DFT results

Formula, Symmetry, Case, Theory, Remark, Substitutional energy [eV]
Sb3TeSe2, P-3m1, "phosphorus at the tellurium position (P_Te), 1 out of 8", PBE+D3(BJ), -, 0.87
Cd3Hg3SSe5, P3m1, "bromine at the selenium position (Br_Se) (site 3 of 5), 1 out of 15", GGA-PBEsol, -, 0.09
Ni3Pb2S2, R-3m, "In substituting for Pb (8-fold site), 1 in 8", GGA-PBEsol, -, -0.32
ordered Mg0.875Zn0.125O, P2/m, "phosphorus at the oxygen position (P_O) (site 4 of 4), 1 out of 16", r²SCAN, doubtful, 10.06
HgZnSeTe, R3m, "Ga substituting for Zn, 1 in 7", MACE-MPA-0 (machine-learned potential), -, 0.49
ordered Ge0.5Si2.5N4, Pm, "oxygen at the nitrogen position (O_N) (site 6 of 8), 1 out of 24", MACE-MPA-0 (machine-learned potential), -, -1.88
YAl3In2N6, P3m1, "carbon at the nitrogen position (C_N) (site 1 of 6), 1 out of 24", LDA, doubtful: it includes the strain energy of another functional's geometry, 4.64
ordered Si0.5Ge0.5O2, Pnc2, "gallium at the germanium position (Ga_Ge), 1 out of 4", PBE+D3(BJ), doubtful: it includes the strain energy of another functional's geometry, 1.31